Relaxed structures from a DFT study of CoCp2 adsorbed on bare Pd(111)

They can include metastable forms and reference structures, such as a clean host or a free molecule. Learned potentials proposed many of the starting structures, and made any amorphous part.

A slab (C10CoH10Pd64, net moment 24 μB), relaxed in r2SCAN+rVV10 with the first 32 atoms held:
85
Lattice="11.0037 0 0 -5.5019 9.5295 0 0 0 28" pbc="T T F"
Pd 0 1.589 5
Pd 2.751 1.589 5
Pd 5.503 1.589 5
Pd 8.254 1.589 5
Pd -1.375 3.971 5
Pd 1.375 3.971 5
Pd 4.127 3.971 5
Pd 6.878 3.971 5
Pd -2.751 6.354 5
Pd 0 6.354 5
Pd 2.751 6.354 5
Pd 5.503 6.354 5
Pd -4.127 8.736 5
Pd -1.375 8.736 5
Pd 1.375 8.736 5
Pd 4.127 8.736 5
Pd 1.375 0.794 7.246
Pd 4.127 0.794 7.246
Pd 6.878 0.794 7.246
Pd 9.629 0.794 7.246
Pd 0 3.177 7.246
Pd 2.751 3.177 7.246
Pd 5.503 3.177 7.246
Pd 8.254 3.177 7.246
Pd -1.375 5.559 7.246
Pd 1.375 5.559 7.246
Pd 4.127 5.559 7.246
Pd 6.878 5.559 7.246
Pd -2.751 7.942 7.246
Pd 0 7.942 7.246
Pd 2.751 7.942 7.246
Pd 5.503 7.942 7.246
Pd 2.738 0.003 9.471
Pd 5.491 0.006 9.476
Pd 8.244 0.006 9.473
Pd 10.992 0.008 9.473
Pd -1.385 2.4 9.485
Pd 1.367 2.394 9.479
Pd 4.117 2.388 9.475
Pd 6.867 2.389 9.476
Pd -2.752 4.766 9.486
Pd -0.005 4.769 9.487
Pd 2.736 4.766 9.479
Pd 5.493 4.774 9.472
Pd -1.379 7.148 9.483
Pd 1.356 7.148 9.483
Pd 4.113 7.153 9.473
Pd 6.866 7.153 9.47
Pd -0.014 1.57 11.715
Pd 2.751 1.58 11.727
Pd 5.491 1.594 11.736
Pd 8.232 1.589 11.726
Pd 4.131 3.974 11.728
Pd 6.851 3.977 11.73
Pd -2.796 6.379 11.714
Pd 2.755 6.37 11.717
Pd 5.486 6.362 11.735
Pd -4.143 8.743 11.735
Pd 4.112 8.742 11.733
Pd -1.395 8.754 11.73
Pd 1.364 8.752 11.726
Pd -1.407 3.983 11.785
Pd 1.393 3.955 11.768
Pd -0.029 6.378 11.78
C 1.095 4.01 14.107
C -1.143 4.681 14.08
C -0.317 5.874 14.058
H -0.576 2.507 14.244
C -0.268 3.54 14.157
H -2.216 4.67 14.218
C 1.057 5.45 14.162
H 1.917 6.101 14.243
H -0.679 6.88 14.226
H 1.971 3.399 14.281
Co 0.056 4.726 15.769
H -2.269 4.719 17.346
H -0.717 6.921 17.347
H -0.655 2.564 17.405
C -0.336 3.594 17.427
C -1.192 4.737 17.397
C 0.991 5.477 17.423
C -0.372 5.9 17.398
H 1.854 6.123 17.397
H 1.895 3.43 17.456
C 1.013 4.052 17.456

A slab (C10CoH10Pd64, net moment 23.7 μB), relaxed in r2SCAN+rVV10 with the first 32 atoms held:
85
Lattice="11.0037 0 0 -5.5019 9.5295 0 0 0 28" pbc="T T F"
Pd 0 1.589 5
Pd 2.751 1.589 5
Pd 5.503 1.589 5
Pd 8.254 1.589 5
Pd -1.375 3.971 5
Pd 1.375 3.971 5
Pd 4.127 3.971 5
Pd 6.878 3.971 5
Pd -2.751 6.354 5
Pd 0 6.354 5
Pd 2.751 6.354 5
Pd 5.503 6.354 5
Pd -4.127 8.736 5
Pd -1.375 8.736 5
Pd 1.375 8.736 5
Pd 4.127 8.736 5
Pd 1.375 0.794 7.246
Pd 4.127 0.794 7.246
Pd 6.878 0.794 7.246
Pd 9.629 0.794 7.246
Pd 0 3.177 7.246
Pd 2.751 3.177 7.246
Pd 5.503 3.177 7.246
Pd 8.254 3.177 7.246
Pd -1.375 5.559 7.246
Pd 1.375 5.559 7.246
Pd 4.127 5.559 7.246
Pd 6.878 5.559 7.246
Pd -2.751 7.942 7.246
Pd 0 7.942 7.246
Pd 2.751 7.942 7.246
Pd 5.503 7.942 7.246
Pd 2.745 0.004 9.466
Pd 5.495 0.007 9.472
Pd 8.241 0.001 9.473
Pd 10.991 0.007 9.469
Pd 1.365 2.392 9.476
Pd 4.118 2.388 9.475
Pd 6.87 2.387 9.477
Pd 9.621 2.389 9.472
Pd -0.009 4.786 9.514
Pd 2.74 4.771 9.483
Pd 5.492 4.77 9.476
Pd 8.242 4.767 9.472
Pd -1.378 7.146 9.495
Pd 1.349 7.143 9.521
Pd 6.869 7.15 9.467
Pd 4.113 7.152 9.477
Pd -0.011 1.588 11.729
Pd 2.747 1.587 11.726
Pd 5.492 1.599 11.736
Pd 8.241 1.594 11.732
Pd -1.406 3.949 11.726
Pd 4.134 3.967 11.737
Pd 6.862 3.975 11.737
Pd -2.788 6.363 11.723
Pd 5.499 6.358 11.733
Pd -4.149 8.747 11.711
Pd 4.117 8.745 11.731
Pd -1.392 8.754 11.719
Pd 1.375 8.771 11.733
Pd 1.369 3.933 11.755
Pd 2.78 6.38 11.756
Pd -0.08 6.39 11.926
H 1.505 5.488 12.512
C -0.343 6.365 13.876
H 3.745 0.188 13.965
H -3.717 7.888 14.016
H -2.013 4.919 14.248
C -1.19 5.499 14.649
H 1.253 7.766 14.571
C 0.527 7.005 14.824
C -2.093 9.177 14.848
C -3.137 8.213 14.877
Co -1.372 7.361 15.455
C -0.782 5.534 16.018
C 0.288 6.472 16.126
C -3.225 7.695 16.202
C -1.527 9.255 16.154
H 4.817 0.337 16.439
H -3.894 6.914 16.529
H -1.233 4.986 16.832
H 0.791 6.763 17.036
C -2.233 8.345 16.997
H -2.017 8.141 18.035

A slab (C10CoH10Pd64, net moment 25.7 μB), relaxed in r2SCAN+rVV10 with the first 32 atoms held:
85
Lattice="11.0037 0 0 -5.5019 9.5295 0 0 0 28" pbc="T T F"
Pd 0 1.589 5
Pd 2.751 1.589 5
Pd 5.503 1.589 5
Pd 8.254 1.589 5
Pd -1.375 3.971 5
Pd 1.375 3.971 5
Pd 4.127 3.971 5
Pd 6.878 3.971 5
Pd -2.751 6.354 5
Pd 0 6.354 5
Pd 2.751 6.354 5
Pd 5.503 6.354 5
Pd -4.127 8.736 5
Pd -1.375 8.736 5
Pd 1.375 8.736 5
Pd 4.127 8.736 5
Pd 1.375 0.794 7.246
Pd 4.127 0.794 7.246
Pd 6.878 0.794 7.246
Pd 9.629 0.794 7.246
Pd 0 3.177 7.246
Pd 2.751 3.177 7.246
Pd 5.503 3.177 7.246
Pd 8.254 3.177 7.246
Pd -1.375 5.559 7.246
Pd 1.375 5.559 7.246
Pd 4.127 5.559 7.246
Pd 6.878 5.559 7.246
Pd -2.751 7.942 7.246
Pd 0 7.942 7.246
Pd 2.751 7.942 7.246
Pd 5.503 7.942 7.246
Pd 2.743 0.017 9.465
Pd 5.501 0.018 9.488
Pd 10.991 0.008 9.456
Pd 1.39 2.379 9.504
Pd 4.129 2.381 9.505
Pd 6.846 2.364 9.504
Pd 9.615 2.386 9.473
Pd -2.747 4.774 9.476
Pd -0.004 4.761 9.472
Pd 2.729 4.777 9.454
Pd 5.496 4.782 9.503
Pd -1.398 7.141 9.48
Pd 4.141 7.135 9.514
Pd 6.866 7.136 9.5
Pd 1.367 7.155 9.47
Pd 2.752 9.525 9.47
Pd -0.014 1.59 11.724
Pd 8.266 1.57 11.739
Pd 6.955 3.947 11.678
Pd -1.354 3.956 11.74
Pd 1.347 3.989 11.74
Pd 4.05 4.002 11.676
Pd 0.004 6.354 11.723
Pd 2.73 6.364 11.738
Pd -1.367 8.709 11.658
Pd 1.385 8.734 11.726
Pd 4.115 8.734 11.726
Pd -4.141 8.757 11.665
Pd 2.737 1.61 11.826
Pd -2.749 6.332 11.828
Pd 5.498 1.606 11.947
Pd 5.507 6.341 11.946
Co 5.505 3.915 13.626
H 5.168 0.007 13.932
H 2.59 0.436 13.872
C 4.766 1.02 13.879
C 3.313 1.255 13.888
C -3.339 6.627 13.898
C 6.206 6.829 13.908
H -2.636 7.465 13.897
H 5.785 7.83 13.993
C 3.081 2.435 14.641
C -3.072 5.438 14.626
C 5.368 2.082 14.668
C 5.638 5.737 14.683
H -2.085 5.043 14.823
H 2.105 2.849 14.855
H 6.348 1.979 15.117
C 4.307 2.929 15.139
C 6.724 4.907 15.126
H 4.664 5.814 15.148
H 4.378 3.66 15.932
H 6.679 4.155 15.902

A slab (Pd64, net moment 25.3 μB), relaxed in r2SCAN+rVV10 with the first 32 atoms held:
64
Lattice="11.0037 0 0 -5.5019 9.5295 0 0 0 24" pbc="T T F"
Pd 0 1.589 5
Pd 2.751 1.589 5
Pd 5.503 1.589 5
Pd 8.254 1.589 5
Pd -1.375 3.971 5
Pd 1.375 3.971 5
Pd 4.127 3.971 5
Pd 6.878 3.971 5
Pd -2.751 6.354 5
Pd 0 6.354 5
Pd 2.751 6.354 5
Pd 5.503 6.354 5
Pd -4.127 8.736 5
Pd -1.375 8.736 5
Pd 1.375 8.736 5
Pd 4.127 8.736 5
Pd 1.375 0.794 7.246
Pd 4.127 0.794 7.246
Pd 6.878 0.794 7.246
Pd 9.629 0.794 7.246
Pd 0 3.177 7.246
Pd 2.751 3.177 7.246
Pd 5.503 3.177 7.246
Pd 8.254 3.177 7.246
Pd -1.375 5.559 7.246
Pd 1.375 5.559 7.246
Pd 4.127 5.559 7.246
Pd 6.878 5.559 7.246
Pd -2.751 7.942 7.246
Pd 0 7.942 7.246
Pd 2.751 7.942 7.246
Pd 5.503 7.942 7.246
Pd 2.741 0.006 9.475
Pd 5.492 0.006 9.474
Pd 8.243 0.006 9.475
Pd 10.994 0.006 9.475
Pd 1.365 2.389 9.475
Pd 4.116 2.389 9.473
Pd 6.868 2.389 9.474
Pd 9.618 2.389 9.475
Pd -0.01 4.771 9.475
Pd 2.741 4.771 9.475
Pd 5.492 4.771 9.474
Pd 8.243 4.771 9.475
Pd -1.385 7.153 9.475
Pd 1.365 7.153 9.475
Pd 4.116 7.154 9.474
Pd 6.868 7.154 9.474
Pd -0.011 1.595 11.726
Pd 2.74 1.595 11.724
Pd 5.491 1.595 11.722
Pd 8.242 1.595 11.726
Pd -1.386 3.977 11.727
Pd 1.365 3.977 11.726
Pd 4.116 3.977 11.726
Pd 6.867 3.977 11.726
Pd -2.762 6.359 11.725
Pd -0.011 6.359 11.726
Pd 2.74 6.359 11.726
Pd 5.491 6.36 11.722
Pd -4.137 8.742 11.727
Pd -1.386 8.742 11.726
Pd 1.365 8.742 11.726
Pd 4.115 8.742 11.726

A slab (C10CoH10Pd64, net moment 1.3 μB), relaxed in rev-vdW-DF2 with the first 32 atoms held:
85
Lattice="11.0752 0 0 -5.5376 9.5914 0 0 0 28.182" pbc="T T F"
Pd 0 1.599 5.033
Pd 2.769 1.599 5.033
Pd 5.539 1.599 5.033
Pd 8.308 1.599 5.033
Pd -1.384 3.997 5.033
Pd 1.384 3.997 5.033
Pd 4.154 3.997 5.033
Pd 6.923 3.997 5.033
Pd -2.769 6.395 5.033
Pd 0 6.395 5.033
Pd 2.769 6.395 5.033
Pd 5.539 6.395 5.033
Pd -4.154 8.793 5.033
Pd -1.384 8.793 5.033
Pd 1.384 8.793 5.033
Pd 4.154 8.793 5.033
Pd 1.384 0.799 7.293
Pd 4.154 0.799 7.293
Pd 6.923 0.799 7.293
Pd 9.692 0.799 7.293
Pd 0 3.198 7.293
Pd 2.769 3.198 7.293
Pd 5.539 3.198 7.293
Pd 8.308 3.198 7.293
Pd -1.384 5.595 7.293
Pd 1.384 5.595 7.293
Pd 4.154 5.595 7.293
Pd 6.923 5.595 7.293
Pd -2.769 7.994 7.293
Pd 0 7.994 7.293
Pd 2.769 7.994 7.293
Pd 5.539 7.994 7.293
Pd 2.766 0.01 9.526
Pd 11.067 0.001 9.517
Pd 9.684 2.397 9.536
Pd -2.759 4.796 9.538
Pd 0.002 4.789 9.535
Pd 2.758 4.803 9.523
Pd -1.398 7.182 9.538
Pd 1.385 7.199 9.535
Pd 2.778 9.581 9.536
Pd 5.545 0.015 9.556
Pd 1.401 2.392 9.561
Pd 4.162 2.392 9.561
Pd 6.903 2.375 9.573
Pd 5.544 4.8 9.582
Pd 4.177 7.173 9.582
Pd 6.917 7.173 9.559
Pd -4.164 8.797 11.736
Pd -1.371 8.762 11.736
Pd -0.001 1.584 11.799
Pd 8.336 1.565 11.822
Pd -1.342 3.97 11.823
Pd 1.354 4.006 11.82
Pd 4.057 3.995 11.765
Pd 7.038 3.958 11.781
Pd 0.009 6.391 11.801
Pd 2.752 6.399 11.816
Pd 1.398 8.787 11.809
Pd 4.15 8.775 11.807
Pd 2.767 1.599 11.88
Pd -2.763 6.366 11.883
Pd 5.541 1.629 12.016
Pd 5.554 6.343 12.03
Co 5.525 4.027 13.656
C 3.352 1.373 13.949
H 2.639 0.536 14
C 4.816 1.16 13.967
C -3.349 6.606 13.955
C 6.266 6.841 13.984
H -2.625 7.434 14.001
H 5.226 0.149 14.091
H 5.868 7.858 14.096
C 3.096 2.603 14.619
C -3.106 5.38 14.642
C 5.397 2.275 14.719
H 2.103 3.013 14.803
H -2.119 4.955 14.819
C 5.676 5.745 14.754
C 4.311 3.143 15.122
H 6.348 2.152 15.237
C 6.751 4.866 15.158
H 4.728 5.881 15.277
H 4.334 3.859 15.943
H 6.718 4.141 15.97

A slab (C10CoH10Pd64, net moment 14.5 μB), relaxed in vdW-DF2 with the first 32 atoms held:
85
Lattice="11.5682 0 0 -5.7841 10.0183 0 0 0 29.4364" pbc="T T F"
Pd 0 1.671 5.257
Pd 2.892 1.671 5.257
Pd 5.785 1.671 5.257
Pd 8.677 1.671 5.257
Pd -1.446 4.175 5.257
Pd 1.445 4.175 5.257
Pd 4.339 4.175 5.257
Pd 7.231 4.175 5.257
Pd -2.892 6.68 5.257
Pd 0 6.68 5.257
Pd 2.892 6.68 5.257
Pd 5.785 6.68 5.257
Pd -4.339 9.184 5.257
Pd -1.446 9.184 5.257
Pd 1.445 9.184 5.257
Pd 4.339 9.184 5.257
Pd 1.445 0.835 7.618
Pd 4.339 0.835 7.618
Pd 7.231 0.835 7.618
Pd 10.123 0.835 7.618
Pd 0 3.34 7.618
Pd 2.892 3.34 7.618
Pd 5.785 3.34 7.618
Pd 8.677 3.34 7.618
Pd -1.446 5.844 7.618
Pd 1.445 5.844 7.618
Pd 4.339 5.844 7.618
Pd 7.231 5.844 7.618
Pd -2.892 8.349 7.618
Pd 0 8.349 7.618
Pd 2.892 8.349 7.618
Pd 5.785 8.349 7.618
Pd 2.893 0.024 9.939
Pd 11.556 0.008 9.927
Pd 2.877 5.021 9.937
Pd 5.793 0.02 9.971
Pd 1.475 2.497 10
Pd 4.349 2.503 9.998
Pd 7.2 2.48 10
Pd 10.113 2.505 9.956
Pd -2.885 5.012 9.97
Pd 0.001 4.999 9.953
Pd 5.789 5.021 10.01
Pd -1.472 7.492 9.957
Pd 1.441 7.519 9.952
Pd 4.366 7.493 10.005
Pd 7.224 7.494 9.985
Pd 2.899 10.011 9.951
Pd -1.43 9.137 12.216
Pd -4.346 9.22 12.22
Pd 8.704 1.638 12.341
Pd -0.002 1.666 12.323
Pd -1.402 4.149 12.343
Pd 7.349 4.128 12.3
Pd 1.414 4.198 12.342
Pd 4.235 4.216 12.283
Pd 0.005 6.677 12.319
Pd 2.872 6.698 12.335
Pd 1.461 9.178 12.321
Pd 4.333 9.18 12.317
Pd 2.891 1.692 12.45
Pd -2.887 6.649 12.443
Pd 5.779 1.697 12.576
Pd 5.805 6.657 12.58
Co 5.78 4.155 14.243
H 2.925 0.483 14.595
H -2.919 7.79 14.616
H 5.544 0.22 14.687
C 5.064 1.192 14.665
C 3.6 1.328 14.687
C -3.621 6.971 14.73
C 6.487 7.139 14.684
H 6.026 8.121 14.701
C 5.601 2.311 15.433
C 3.287 2.501 15.424
C 5.915 6.028 15.437
C -3.342 5.791 15.459
H 2.29 2.861 15.63
H -2.356 5.408 15.677
H 4.917 6.064 15.85
H 6.585 2.279 15.88
C 4.486 3.095 15.893
C 7.003 5.218 15.908
H 4.521 3.883 16.629
H 6.942 4.44 16.653

A slab (Pd64), relaxed in rev-vdW-DF2 with the first 32 atoms held:
64
Lattice="11.0752 0 0 -5.5376 9.5914 0 0 0 28.182" pbc="T T F"
Pd 0 1.599 5.033
Pd 2.769 1.599 5.033
Pd 5.539 1.599 5.033
Pd 8.308 1.599 5.033
Pd -1.384 3.997 5.033
Pd 1.384 3.997 5.033
Pd 4.154 3.997 5.033
Pd 6.923 3.997 5.033
Pd -2.769 6.395 5.033
Pd 0 6.395 5.033
Pd 2.769 6.395 5.033
Pd 5.539 6.395 5.033
Pd -4.154 8.793 5.033
Pd -1.384 8.793 5.033
Pd 1.384 8.793 5.033
Pd 4.154 8.793 5.033
Pd 1.384 0.799 7.293
Pd 4.154 0.799 7.293
Pd 6.923 0.799 7.293
Pd 9.692 0.799 7.293
Pd 0 3.198 7.293
Pd 2.769 3.198 7.293
Pd 5.539 3.198 7.293
Pd 8.308 3.198 7.293
Pd -1.384 5.595 7.293
Pd 1.384 5.595 7.293
Pd 4.154 5.595 7.293
Pd 6.923 5.595 7.293
Pd -2.769 7.994 7.293
Pd 0 7.994 7.293
Pd 2.769 7.994 7.293
Pd 5.539 7.994 7.293
Pd 2.761 0.005 9.538
Pd 5.53 0.004 9.538
Pd 8.299 0.005 9.539
Pd 11.068 0.005 9.539
Pd 1.377 2.403 9.538
Pd 4.145 2.403 9.537
Pd 6.915 2.403 9.537
Pd 9.684 2.402 9.539
Pd -0.008 4.8 9.539
Pd 2.761 4.801 9.538
Pd 5.53 4.8 9.537
Pd 8.299 4.8 9.538
Pd -1.392 7.198 9.538
Pd 1.377 7.198 9.538
Pd 4.145 7.199 9.537
Pd 6.915 7.199 9.537
Pd -0.007 1.603 11.805
Pd 2.762 1.603 11.803
Pd 5.53 1.603 11.801
Pd 8.299 1.603 11.805
Pd -1.392 4.001 11.806
Pd 1.377 4.001 11.805
Pd 4.146 4.001 11.805
Pd 6.915 4 11.805
Pd -2.776 6.399 11.804
Pd -0.007 6.399 11.806
Pd 2.762 6.399 11.805
Pd 5.53 6.399 11.801
Pd -4.16 8.796 11.806
Pd -1.391 8.796 11.805
Pd 1.377 8.796 11.805
Pd 4.146 8.796 11.805

A slab (Pd64, net moment 15.6 μB), relaxed in vdW-DF2 with the first 32 atoms held:
64
Lattice="11.5682 0 0 -5.7841 10.0183 0 0 0 29.4364" pbc="T T F"
Pd 0 1.671 5.257
Pd 2.892 1.671 5.257
Pd 5.785 1.671 5.257
Pd 8.677 1.671 5.257
Pd -1.446 4.175 5.257
Pd 1.445 4.175 5.257
Pd 4.339 4.175 5.257
Pd 7.231 4.175 5.257
Pd -2.892 6.68 5.257
Pd 0 6.68 5.257
Pd 2.892 6.68 5.257
Pd 5.785 6.68 5.257
Pd -4.339 9.184 5.257
Pd -1.446 9.184 5.257
Pd 1.445 9.184 5.257
Pd 4.339 9.184 5.257
Pd 1.445 0.835 7.618
Pd 4.339 0.835 7.618
Pd 7.231 0.835 7.618
Pd 10.123 0.835 7.618
Pd 0 3.34 7.618
Pd 2.892 3.34 7.618
Pd 5.785 3.34 7.618
Pd 8.677 3.34 7.618
Pd -1.446 5.844 7.618
Pd 1.445 5.844 7.618
Pd 4.339 5.844 7.618
Pd 7.231 5.844 7.618
Pd -2.892 8.349 7.618
Pd 0 8.349 7.618
Pd 2.892 8.349 7.618
Pd 5.785 8.349 7.618
Pd 2.881 0.006 9.961
Pd 5.773 0.006 9.96
Pd 8.665 0.007 9.961
Pd 11.558 0.006 9.961
Pd 1.435 2.511 9.961
Pd 4.327 2.511 9.959
Pd 7.22 2.511 9.96
Pd 10.112 2.511 9.961
Pd -0.011 5.016 9.961
Pd 2.881 5.016 9.961
Pd 5.773 5.015 9.96
Pd 8.666 5.016 9.961
Pd -1.457 7.52 9.961
Pd 1.435 7.52 9.961
Pd 4.327 7.521 9.96
Pd 7.22 7.521 9.96
Pd -0.011 1.676 12.328
Pd 2.881 1.677 12.326
Pd 5.773 1.677 12.323
Pd 8.665 1.677 12.328
Pd -1.457 4.181 12.328
Pd 1.435 4.181 12.328
Pd 4.327 4.181 12.327
Pd 7.219 4.181 12.327
Pd -2.903 6.686 12.326
Pd -0.011 6.686 12.328
Pd 2.881 6.686 12.327
Pd 5.773 6.686 12.323
Pd -4.349 9.19 12.328
Pd -1.457 9.19 12.328
Pd 1.435 9.19 12.328
Pd 4.326 9.19 12.328
